Calculated properties

r2SCAN predicts that an O atom (bonded to 1 In and 3 Zn; 3.10 Å from the defect) at an O vacancy (charge +2; the missing O was bonded to 1 In, 1 Ga and 1 Zn; nearest metals In at 2.6 Å, Zn at 2.7 Å, Zn at 2.8 Å, Ga at 2.9 Å and In at 3.1 Å) in amorphous InGaZnO₄ quenched at 270 K/ps (remark: such values missed their lab check; a learned potential made the glass; includes a lasting rearrangement of the glass) has a quadrupole coupling C_Q of ¹⁷O of -2.46 MHz and a field-gradient asymmetry η of 0.87.